BaZn2Bi2 in I4/mmm, neutral Ba interstitial, 25-atom cell by HSE12s -> density of states within about 0.4 eV of the Fermi level 0.293 states/eV per atom
tetragonal NiAu2In in I4/mmm, (100) slab, 8.1 Å thick by DFT-LDA -> work function 4.82 eV
Sc8Pt6SnGe in Fmm2 by r²SCAN+rVV10 -> density of states within about 0.4 eV of the Fermi level 0.636 states/eV per atom
PdAu2Al6 in Immm, (001) surface, 19.0 Å film by r2SCAN meta-GGA -> surface energy 1.31 J/m2
cubic ZrMnZn4 in F-43m by DFT-LDA -> volume 13.7 Å³/atom
tetragonal FeSi2 by r²SCAN+rVV10 -> density of states within about 0.2 eV of the Fermi level 0.380 states/eV per atom, mean Fermi velocity 2.590 10⁵ m/s
orthorhombic HfZr6C2N5 in Imm2, P-on-N substitution (P_N) (site 4 of 5), 1-in-10 replacement by HSE06 hybrid DFT -> density of states within about 0.4 eV of the Fermi level 0.239 states/eV per atom
tetragonal Cs2SnCl4Br2 in I4/mmm, (100) slab, 7.5 Å thick by DFT (PBEsol) -> ionization energy 6.93 eV